| Compound | Symmetry | System | Theory | Remark | Result |
|---|---|---|---|---|---|
| In2GaAlAs3P | Cm | - | r2SCAN | - | wavenumber of the lowest-lying optical phonon at the Brillouin zone centre (negative if imaginary) 53.27 cm⁻¹ |
| CaBiO3 | R3 | - | SevenNet-0 (machine-learned potential) | - | G_VRH 36.79 GPa; E_VRH 96.03 GPa; C11 150.1 GPa; C12 78.16 GPa; C13 54.00 GPa; C33 96.21 GPa |
| cubic double perovskite strontium aluminum tantalate | - | ε = +2.4% along [001], all other strain components zero | PBEsol | - | strain energy Es 5.850 meV/atom; uniaxial tensile stress (negative in compression) 6.696 GPa |
| Zr3CuZn2 | P4/mmm | - | PBEsol | without LO-TO splitting | highest phonon wavenumber at q = 0 (without LO–TO splitting) 194 cm⁻¹ |
| cesium hexachloroniobate(V) | R-3m | - | r2SCAN | - | E_f -1.77 eV/atom |
| ordered SrS0.2Se0.8 | I4/mmm | P = 1 GPa | rVV10 | - | calculated E_gap 2.07 eV |
| SrSiAs2 | I-42d | - | HSE06 | - | volume per atom 25.4 Å³/atom |
| AlInGaBAs4 | Pm | - | MS1 | - | volume per atom 21.8 Å³/atom |
| ordered In0.75Ga0.25As | Amm2 | - | r2SCAN | - | mean Ga–neighbor distance (4 nearest neighbors) 2.509 angstrom |
| Pt3Ir3GeSi2 | P-62m | - | HSE03+SOC | - | calculated E_gap 0.00 eV |
| BaSrAg4S4 | C2/m | - | LDA | - | volume per atom 21.6 Å³/atom |
| Ba2ZnSeO6 | Fm-3m | -1.2% biaxial strain in the (001) plane | PBEsol | - | volume per atom 12.4 Å³/atom |